optB88-vdW//r2SCAN+rVV10 gives the reaction Co(iPr-amd)2 → C16H33CoN4* + H* (by C-H scission; Co(iPr-amd)2 = bis(N,N'-diisopropylacetamidinato)cobalt) on Ru (0001), bare (1.57 nm² cell) (remark: r2SCAN+rVV10 missed its lab check on barriers; the adsorbed molecule has a nearly broken bond) an E_a from the adsorbed state of 0.54 eV. transition-state theory on r2SCAN+rVV10 gives MoO2Cl2 adsorbed on a full inhibitor layer of acetylacetone (enol) (bound by Hacac + OH* → C5H7O2* + H2O; 2.8 per nm²), less one molecule per cell, on wurtzite CoO(0001) with 5.7 bridging OH per nm² (a model of cobalt's native oxide) (1.40 nm² cell) (remark: not checked against measurements; with estimated vibrations) an Arrhenius activation energy of molecular desorption at 400 °C of 3.14 eV, a log10(A_des / s⁻¹) for molecular desorption at 400 °C of 17.7, a base-10 logarithm of the rate constant for desorption of the intact molecule in s⁻¹ at 250 °C of -12.6, a base-10 logarithm of the rate constant for desorption of the intact molecule in s⁻¹ at 400 °C of -5.8 and a base-10 logarithm of the rate constant for desorption of the intact molecule in s⁻¹ at 550 °C of -1.5. optB88-vdW//r2SCAN+rVV10 gives the reaction [C2H6N]* + WCl5 → Cl* + [C2H6N]WCl4* at a full inhibitor layer of bis(dimethylamino)dimethylsilane (bound by SiMe2(NMe2)2 → SiC4H12N* + C2H6N*; 1.1 per nm²) on TiN(100) (clean surface) (1.78 nm² cell) (remark: not checked against measurements; in the adsorbed product the ligand only bridges to the surface; its electronic state is in doubt; other bonds change too) an adsorbed-product state energy with respect to the isolated reactants of -4.35 eV. transition-state theory on r2SCAN+rVV10 gives the reaction Cl* + Hf(NEtMe)4 → NEtMe* + HfCl(NEtMe)3 (Hf(NEtMe)4 = tetrakis(ethylmethylamido)hafnium) on dimerized Si(100)-(2×1) surface saturated with one Cl atom per dimer atom (1.18 nm² cell, gas at 10 Pa) (remark: this method missed its lab check on sticking probabilities; a lower path may exist; an electron probably moves on adsorption; crowded by its periodic images) a log10 of the site-normalised net rate (s⁻¹) at 150 °C, parallel reactions not considered of -13.2, a log10 of the site-normalised net rate (s⁻¹) at 250 °C, parallel reactions not considered of -11.7, a log10 of the site-normalised net rate (s⁻¹) at 350 °C, parallel reactions not considered of -10.6 and a log10 of the site-normalised net rate (s⁻¹) at 450 °C, parallel reactions not considered of -9.8. rev-vdW-DF2//r2SCAN+rVV10 gives the reaction Hf(NMe2)4 → HfC8H24N4(H)* (in which the surface's O-H bond parts, with what it took from the surface in brackets; Hf(NMe2)4 = tetrakis(dimethylamido)hafnium) at a full inhibitor layer of FC6H4NH2 (bound by FC6H4NH2 + OH* → C6H5NF* + H2O; 3.3 per nm²), less one molecule per cell, on amorphous HfO2 with 6.7 OH per nm² (1.19 nm² cell) (remark: not checked against measurements; one patch of a glass that a learned potential made) an adsorbed-product state energy with respect to the isolated reactants of -1.25 eV. transition-state theory on r2SCAN+rVV10 predicts that the reaction Mo(NtBu)2(NMe2)2 → Mo(NtBu)(NMe2)2* + NtBu* (Mo(NtBu)2(NMe2)2 = bis(tert-butylimido)bis(dimethylamido)molybdenum) at a full inhibitor layer of aniline (bound by aniline → C6H6N* + ½ H2; 2.7 per nm²), less one molecule per cell, on W (110), bare (1.48 nm² cell, gas at 10 Pa) (remark: not checked against measurements; from a constrained structure, not a true saddle; with estimated vibrations) has a log10 of the site-normalised net rate (s⁻¹) at 150 °C, parallel reactions not considered of -19.8, a log10 of the site-normalised net rate (s⁻¹) at 250 °C, parallel reactions not considered of -17.3 and a log10 of the site-normalised net rate (s⁻¹) at 350 °C, parallel reactions not considered of -15.6. r2SCAN+rVV10 gives the reaction [C6H5N]H* + Hf(NMe2)4 → [C6H5N]Hf(NMe2)3* + HNMe2 (Hf(NMe2)4 = tetrakis(dimethylamido)hafnium) at a full inhibitor layer of aniline (bound by aniline → C6H6N* + ½ H2; 3.9 per nm²), less one molecule per cell, on bare Cu(100) (1.01 nm² cell) a shorter of the two reacting H-N distances at the TS of 1.25 angstrom, a longer of the two H-N distances involved in the reaction at the transition state of 1.38 angstrom, a shorter of the two reacting Hf-N distances at the TS of 2.27 angstrom and a longer of the two Hf-N distances involved in the reaction at the transition state of 2.27 angstrom. rev-vdW-DF2//r2SCAN+rVV10 gives the reaction O-H* + NiCp2 → O-Ni(C5H5)* + CpH (NiCp2 = bis(cyclopentadienyl)nickel) on amorphous SiO2 with 4.1 OH per nm² (1.45 nm² cell) (remark: r2SCAN+rVV10 missed its lab check on barriers; one patch of a glass that a learned potential made; the reference surface relaxed to a lower form; the slab has a lower form) an apparent barrier (transition state vs. separated reactants) of 0.28 eV. transition-state theory on r2SCAN+rVV10 predicts that bis(ethylcyclopentadienyl)ruthenium adsorbed on a full inhibitor layer of aniline (bound by aniline + OH* → C6H6N* + H2O; 4.9 per nm²) on ZnO(0001) (wurtzite, hydroxylated, bridging OH 5.6/nm²) (1.44 nm² cell, gas at 10 Pa) (remark: not checked against measurements; the polar slab has an unscreened field; with estimated vibrations) has a log10 θ_eq of the intact molecule at 250 °C, neglecting reactions of -7.7. transition-state theory on HSE06-D3(BJ)//r2SCAN+rVV10 predicts that the reaction MoOCl3* + H2 → MoHOCl2* + HCl on amorphous Ta2O5 with 4.7 OH per nm², carrying the product of O-H* + MoOCl4 → O-MoOCl3* + HCl (1.27 nm² cell, gas at 10 Pa) (remark: not checked against measurements; a lower path may exist; one patch of a glass that a learned potential made; the precursor's own reaction is doubtful; the slab has a lower form) has a log10 of the site-normalised net rate (s⁻¹) at 150 °C, parallel reactions not considered of -9.4, a log10 of the site-normalised net rate (s⁻¹) at 250 °C, parallel reactions not considered of -7.1, a log10 of the site-normalised net rate (s⁻¹) at 350 °C, parallel reactions not considered of -5.6 and a log10 of the site-normalised net rate (s⁻¹) at 450 °C, parallel reactions not considered of -4.5. transition-state theory on rev-vdW-DF2//r2SCAN+rVV10 gives tetrakis(dimethylamido)hafnium adsorbed on a full inhibitor layer of aniline (bound by aniline → C6H6N* + ½ H2; 3.9 per nm²), less one molecule per cell, on bare cubic TaN(100), distorted (1.54 nm² cell, gas at 10 Pa) (remark: not checked against measurements; its electronic state is in doubt; the ideal slab's distortion is peculiar to this cell; with estimated vibrations) a log10 θ_eq of the intact molecule at 250 °C, neglecting reactions of -8.1. ωB97M-V//r2SCAN+rVV10 predicts that H2 adsorbed on hydroxylated monoclinic ZrO2(-111), with 4.5 bridging OH per nm², carrying the product of Mo(PhEt)2 → Mo(PhEt)* + PhEt (1.33 nm² cell) (remark: not checked against measurements; the precursor's own reaction is doubtful) has an adsorption energy of the intact molecule, negative when bound of -0.21 eV. HSE06-D3(BJ)//r2SCAN+rVV10 gives the reaction Ge-H* + MoCl5 → Ge-MoCl4* + HCl on dimerized Ge(100)-(2×1) surface saturated with one H atom per dimer atom (1.28 nm² cell) (remark: not checked against measurements) an adsorbed-product state energy with respect to the isolated reactants of -1.28 eV, a reaction energy to the fully separated products, referenced to the separated reactants of -0.98 eV and an energy of desorption of the volatile product of 0.31 eV. transition-state theory on optB88-vdW//r2SCAN+rVV10 predicts that the reaction MoO2Cl2 → MoO2Cl* + Cl* at a full inhibitor layer of iodoethane (bound by EtI → C2H5* + I*; 2.6 per nm²), less one molecule per cell, on bare Mo(110) (1.54 nm² cell, gas at 10 Pa) (remark: not checked against measurements; an upper limit; its electronic state is in doubt; the inhibitors move aside, over an unknown barrier; with estimated vibrations) has a log10 of the site-normalised net rate (s⁻¹) at 250 °C, parallel reactions not considered of 4.2, a log10 of the site-normalised net rate (s⁻¹) at 400 °C, parallel reactions not considered of 4.2 and a log10 of the site-normalised net rate (s⁻¹) at 550 °C, parallel reactions not considered of 4.1. transition-state theory on rev-vdW-DF2//r2SCAN+rVV10 (no better than guessing on published processes) predicts that the initial uptake of bis(ethylcyclopentadienyl)ruthenium with no inhibitor on Cu(110) (bare) versus SiOCH, represented by methylated amorphous SiO2 with 2.8 Si–CH3 and 1.4 OH per nm² (precursor at 10 Pa) (remark: this method missed its lab check on sticking probabilities; first steps on ideal surfaces, not a film's selectivity; one patch of a glass that a learned potential made; the limits are for a further step that takes 1 s or no time; the slab may have a lower form; this approach missed its lab check on selectivity; uptake on Cu(110) may be too high; uptake on SiOCH may be too high) has a lower bound on log10 of the ratio of uptake rates, Cu(110) to SiOCH, at 150 °C of 15.0 and an upper bound on log10 of the uptake-rate ratio, Cu(110) to SiOCH, at 150 °C of 17.9. transition-state theory on optB88-vdW//r2SCAN+rVV10 predicts that the reaction Ru(C5H5)* + H2 → RuH* + CpH on AlN(0001), with NH2 on three in four of the top Al atoms and NH3 on the rest, carrying the product of N-H* + RuCp2 → N-Ru(C5H5)* + CpH (1.00 nm² cell, gas at 10 Pa) (remark: not checked against measurements; a structure isn't fully relaxed; an approximate top, which may be no true saddle; the polar slab has an unscreened field; the product can fall back, so it assumes a further step that takes 1 s; the reference surface relaxed to a lower form; the saddle covers only part of the step) has a log10 of the site-normalised net rate (s⁻¹) at 150 °C, parallel reactions not considered of -24.0, a log10 of the site-normalised net rate (s⁻¹) at 250 °C, parallel reactions not considered of -21.5, a log10 of the site-normalised net rate (s⁻¹) at 350 °C, parallel reactions not considered of -19.4 and a log10 of the site-normalised net rate (s⁻¹) at 450 °C, parallel reactions not considered of -15.9. rev-vdW-DF2//r2SCAN+rVV10 predicts that MoO2Cl2 adsorbed on a full inhibitor layer of aniline (bound by aniline → C6H6N* + H*; 3.6 per nm²), less one molecule per cell, on bare Si-Co-Si-terminated CoSi2(111) surface (1.10 nm² cell) (remark: not checked against measurements; includes a rearrangement of the surface) has an adsorption energy of the intact molecule, negative when bound of -2.30 eV. transition-state theory on optB88-vdW//r2SCAN+rVV10 gives the reaction Ru(acac)3 → C15H20O6Ru* + H* (by C-H scission; Ru(acac)3 = tris(acetylacetonato)ruthenium) on Co (0001), bare (1.47 nm² cell, gas at 10 Pa) (remark: r2SCAN+rVV10 missed its lab check on sticking probabilities; a higher saddle may lie on the way; with estimated vibrations) a log10(k_rev/s⁻¹) at 250 °C of 7.2 and a log10 of the reactive sticking probability at 250 °C of 0.0. transition-state theory on ωB97M-V//r2SCAN+rVV10 gives the reaction O-H* + MoO2(acac)2 → O-MoO2(acac)* + Hacac (MoO2(acac)2 = bis(acetylacetonato)dioxomolybdenum) at a full inhibitor layer of acetylacetone (enol) (bound by Hacac + OH* → C5H7O2* + H2O; 3.6 per nm²), less one molecule per cell, on a-Al2O3 with a surface OH coverage of 7.2 per nm² (1.11 nm² cell, gas at 10 Pa) (remark: not checked against measurements; crowded by its periodic images; from a constrained structure, not a true saddle; one patch of a glass that a learned potential made; the inhibitors move aside, over an unknown barrier; the slab has a lower form; the top may be a constrained point on the way into the layer; with estimated vibrations) a log10 of the site-normalised net rate (s⁻¹) at 150 °C, parallel reactions not considered of -3.8, a log10 of the site-normalised net rate (s⁻¹) at 250 °C, parallel reactions not considered of -3.9 and a log10 of the site-normalised net rate (s⁻¹) at 350 °C, parallel reactions not considered of -4.1. HSE06-D3(BJ)//r2SCAN+rVV10 predicts that the reaction [C2H3O2]* + MoCl5 → Cl* + [C2H3O2]MoCl4* at a full inhibitor layer of acetic acid (bound by AcOH + OH* → C2H3O2* + H2O; 4.1 per nm²), less one molecule per cell, on amorphous MoO3 with 4.1 OH per nm² (a model of molybdenum's native oxide) (1.46 nm² cell) (remark: not checked against measurements; a structure isn't fully relaxed; one patch of a glass that a learned potential made; the reference layer relaxed to a lower form) has an adsorbed-product state energy with respect to the isolated reactants of -0.72 eV. optB88-vdW//r2SCAN+rVV10 predicts that the reaction Ru(CO)3(dmbd·H)* + H2 → RuH(CO)3* + dmbd·H2 on amorphous WO3 with 4.1 OH per nm² (a model of tungsten's native oxide), carrying the product of O-H* + Ru(dmbd)(CO)3 → O-Ru(CO)3(dmbd·H)* (1.46 nm² cell) (remark: not checked against measurements; one patch of a glass that a learned potential made) has a reaction energy to the fully separated products, referenced to the separated reactants of 0.04 eV. transition-state theory on optB88-vdW//r2SCAN+rVV10 gives the reaction [C4H12NSi]* + Ru(EtCp)2 → EtCp* + [C4H12NSi]Ru(EtCp)* (Ru(EtCp)2 = bis(ethylcyclopentadienyl)ruthenium) at a full inhibitor layer of bis(dimethylamino)dimethylsilane (bound by SiMe2(NMe2)2 + H* → SiC4H12N* + C2H7N; 1.9 per nm²), less one molecule per cell, on disordered RuO2 layer on Ru(0001), with 3.8 OH per nm² (a model of ruthenium's native oxide) (1.57 nm² cell, gas at 10 Pa) (remark: not checked against measurements; a structure isn't fully relaxed; from a constrained structure, not a true saddle; its electronic state is in doubt; one patch of a glass that a learned potential made; the final products' energy is unknown; with estimated vibrations) a log10 of the site-normalised net rate (s⁻¹) at 150 °C, parallel reactions not considered of -46.6, a log10 of the site-normalised net rate (s⁻¹) at 250 °C, parallel reactions not considered of -37.8 and a log10 of the site-normalised net rate (s⁻¹) at 350 °C, parallel reactions not considered of -31.9. transition-state theory on optB88-vdW//r2SCAN+rVV10 gives the reaction O-H* + MoO2(acac)2 → O-MoO2(acac)* + Hacac (MoO2(acac)2 = bis(acetylacetonato)dioxomolybdenum) on native copper oxide modeled as Cu2O(100) with 5.6 bridging OH nm⁻² (1.43 nm² cell, gas at 10 Pa) (remark: r2SCAN+rVV10 missed its lab check on sticking probabilities; a lower path may exist; a structure isn't fully relaxed; crowded by its periodic images; the saddle covers only part of the step) a log10(k_rev/s⁻¹) at 250 °C of 10.0. transition-state theory on rev-vdW-DF2//r2SCAN+rVV10 gives the reaction O-H* + MoOCl4 → O-MoOCl3* + HCl on a-InGaZnO4 with a surface OH coverage of 6.9 per nm² (1.16 nm² cell, gas at 10 Pa) (remark: this method missed its lab check on sticking probabilities; a higher saddle may lie on the way; an unconfirmed saddle; from a constrained structure, not a true saddle; includes a rearrangement of the surface; one patch of a glass that a learned potential made; the adsorbed molecule has a nearly broken bond; the slab has a lower form; with estimated vibrations) a k_B T² d ln k/dT for the reaction from the adsorbed state at 250 °C of 1.53 eV and a log10[k(250 °C)/s⁻¹] for the adsorbed precursor state reacting of -1.2.